amorphous SiOCN network in which 11% of the atoms are hydrogen (simulation cell Si40O40N18C10H14), reaction Si-O + HBr → Si-Br + H-O of one molecule with one Si-O bond, for cleavage of one 1.63 Å bond selected for a low transition-state energy, where the attacked Si has 4 O neighbors and the departing O has 2 Si neighbors, with an Si–O–Si angle of 144°
functional: r²SCAN+rVV10
remark: the glass is a bond-switching model; rough, as the saddle's unstable mode wasn't resolved
zero-point energy correction to the transition-state energy relative to the free gas and the empty glass: 0.10 eV

α-Al2O3 in R-3c, Ru on Al's site, charge -2, spin 1/2, about C1 symmetry
functional: DD-PBE0 on HSE06 geometries
remark: this charge is never the stable one
total net spin on aluminum atoms: 0.00 electrons
total net spin on oxygen atoms: 0.18 electrons
total net spin on ruthenium atoms: 0.82 electrons

oxygen vacancy near the interface between Al2O3 and In-terminated InP(001), 0.1 Å into the amorphous Al2O3 from interface 1, the upper cation-terminated (001) face of InP against Al2O3, total charge 0, reaction: the O vacancy + H2 → 2 H on its cations
functional: r²SCAN+rVV10
remark: one path at one site in one model; not checked against measurements
initial-state energy relative to the isolated neutral site and gas-phase H2: 0.63 eV
TS energy referenced to the separated reactants, neutral site and gas-phase H2: 1.54 eV

reaction Ni(CH2CHCH2)(Cp)* → Ni(cyclo[CCHCHCHCH])(CH2CHCH2)* + H* on Al/Ni-terminated NiAl(110) precovered with 12.8 Al per nm², 0.94 nm² surface supercell
functional: RPBE//rev-vdW-DF2
remark: this method puts whole depositions too far uphill; the surface itself rearranges; an adsorbate's ring lies on the surface, and has nearly left its metal; an adsorbed state may be short-lived
ΔE_r (each adsorbed species calculated separately): 0.02 eV

elemental silicon (Si) in Fd-3m, No. 227, ordered substitutional alloy with Te occupying 1/16 of the Si sites, neutral Si15Te supercell, space group R3m, (111)[11-2] shear, all other stress components relaxed
functional: r2SCAN meta-GGA
remark: not checked against measurements; another distortion may set in much earlier; the structure may change to another form before the highest stress; the cell distorts with no load, and only one orientation of that was followed; a metastable form, as the cell has a lower one with no load; earlier instabilities weren't tested; the guest probably rearranges at a first, lower peak
ideal shear strength (a later, higher peak of the true stress): 7.63 GPa

homogeneous gas reaction SiCl(CH3)3 + SiCl3 → Si(CH3)3 + SiCl4 (abstraction route)
functional: ωB97X-D3(BJ)
Si–Cl bond distance (reacting bond, first reactant): 2.08 Å
Mayer bond order (MBO) of the reactive Si–Cl bond in the first reactant: 1.09
Hirshfeld partial charge on the Si atom of the first reactant: 0.39 e

Ru in P6$_{3}$/mmc, Cl-O complex (off-center substitutional Cl at the Ru site, interstitial O), 96-site supercell, 3.02 Å apart, sharing no host neighbours, Cl beside 3 Ru, O beside 4 Ru
functional: RPBE on rescaled r²SCAN geometries
remark: not checked against measurements; may include binding to the vacancy beside Cl; the interaction reaches far, so further shells and periodic images may matter
E_bind (> 0 attractive, < 0 repulsive): 0.273 eV

Al3Ir in P63/mmc, No. 194, brittle cleavage parallel to the (01-12) crystallographic plane, Na3As-type crystal, split between atomic layers separated by 0.89 Å, exposing iridium and aluminum on each side
functional: RPBE on rescaled r²SCAN geometries
remark: not checked against measurements; may be of another magnetic state
relaxed W_sep (1×1 cell, total for the two surfaces): 2.36 J/m2
ideal work of separation W_sep to create two unrelaxed surfaces: 2.98 J/m2
critical stress σ_c for rigid cleavage, estimated at the r²SCAN peak-stress opening: 22.1 GPa

adsorbate-free Ir(111), surface Ir atom (bonded to H and 9 Ir; level with the adsorbate-free surface's top heavy atom; one of 2 alike) beside the adsorbed product of the step NMe2* → MeN=CH2* + H* (earlier: NMe2 is adsorbed alone), adsorbed at a surface density of 0.98 × 10¹⁴ per cm²
functional: RPBE ΔSCF on r²SCAN+rVV10 geometries
remark: its lab check passed, but had no case like this; the product may have lower forms
Ir 4f7/2 core-level binding energy (CLBE, Fermi-level reference, aligned to one measured peak): 60.28 eV
Ir 4f7/2 BE shift from the substrate signal: -0.53 eV

zinc-blende AlAs in F-43m, Ni on Al's site, in its lowest form at each charge
functional: HSE06 hybrid DFT
remark: not checked against measurements
lowest principal value of the elastic dipole tensor for q = -2, E_F = E_VBM (positive = expansive): -2.1 eV
intermediate principal value of the force dipole tensor (elastic dipole, positive for dilation of the crystal) in the -2 charge state, E_F at the valence band top: 0.0 eV
largest principal elastic dipole component, q = -2, Fermi level referenced to and set at the VBM (positive sign for lattice dilation): 0.0 eV

chlorine-doped 2H-MoS2 (P63/mmc) at a doping level of 7.7×10²⁰ atoms/cm³ (2.08% S-site substitution), layered bulk, q = 0 dopants in a periodic supercell, cell fixed at the host r2SCAN+rVV10 lattice, dopant site m, spin-orbit coupling not included
functional: HSE06 on r²SCAN+rVV10 geometries
remark: not checked against measurements; another form is close in energy, and other methods may prefer it
Cl contribution to the conduction band minimum: 1.1 %
CB edge exchange splitting (minority spin minus majority spin): 0.008 eV

MgZn7Se8 in F-43m, Ta on Zn's site, an ordered alloy, on the 4b site with 4 Se neighbours at a mean 2.47 Å
functional: r2SCAN meta-GGA
Bader charge on Ta for defect charge state q = +3: 1.91 e
Bader charge on Ta for defect charge state q = +2: 1.74 e
Bader charge on Ta for defect charge state q = +1: 1.51 e